indium phosphide (InP) [F-43m], Ni_In at the P core of the perfect 60° dislocation, Burgers vector 1/2⟨110⟩, line along ⟨110⟩, glide plane (111), core structure: glide set, with a 5/7 ring and a single period, one defect per 16.7 Å of line by r²SCAN -> distance from Ni to its nearest atom (at the core, charge +1) 2.28 Å, Löwdin charge of Ni (at the core, charge +1) 0.78 e, Hirshfeld moment of Ni (at the core, charge +1) 1.18 μB, distance of its best site from the core's centre (charge +1) 2.4 Å, excess Voronoi volume of its best site in the clean core (charge +1) -2.5 %
GaAs [F-43m], Ni on Ga's site at the As core of the 90° Shockley partial, Burgers vector 1/6⟨112⟩, line along ⟨110⟩, glide plane (111), core structure: glide set, with the double-period reconstruction, one defect per 16.0 Å of line by r²SCAN -> distance from Ni to its nearest atom (in the bulk, charge -1) 2.35 Å, Löwdin charge of Ni (in the bulk, charge -1) 0.81 e, Hirshfeld moment of Ni (in the bulk, charge -1) 1.25 μB
excess Ni atom dissolved in fluorosilicate glass (SiOF) at 7% F, charge 0, mean over cells' lowest sites by r²SCAN (remark: this method missed its lab check; the glass is a bond-switching model) -> distance from Ni to its nearest atom 1.83 Å
isolated Ni atom dissolved interstitially in an amorphous Si-rich SiN:H dielectric (H atomic fraction 13%), charge -1, mean over cells' lowest sites by r²SCAN (remark: this method missed its lab check; the glass is a bond-switching model; charge or spin leaves the guest in some cells) -> distance from Ni to its nearest atom 1.88 Å
added Ni atom in a-MgSiO3, charge +1, mean over cells' lowest sites by r²SCAN (remark: this method missed its lab check; a learned potential made the glass) -> distance from Ni to its nearest atom 1.95 Å